Computed values

Ca$_2$HfZrO$_6$ (No. 14), point defect H$_\text{i}$, optimal growth conditions for forming the defect / r2SCAN with HSE06 band edges (remark: further charges may be stable) / E$_f$(q = +1, E$_F$ = E$_{VBM}$) -2.03 eV / E$_f$(q = -1, E$_F$ = E$_{VBM}$) 6.59 eV
Sr$_{0.75}$Ba$_{0.25}$Bi$_2$Ta$_2$O$_9$ (No. 139), random alloy / HSE (remark: The cell didn't keep the structure that is given, since the atoms of one kind of site moved 0.44 Å together, so its values are those of a distorted form) / calculated E$_{gap}$ 3.72 eV
AgPtGaO$_4$ (No. 74), (101) slab, Ag-terminated, with 3 O beneath, from the bulk band edges / r²SCAN / conduction band minimum below the vacuum level 5.16 eV
α-quartz SiO2 (P3221), C on O's site next to N on O's site / r²SCAN (remark: C_O–N_O(-1) has rearranged away from the named sites; C_O–N_O(-1) may not be converged) / metastable E(1−/2−) - E$_{VBM}$ 5.81 eV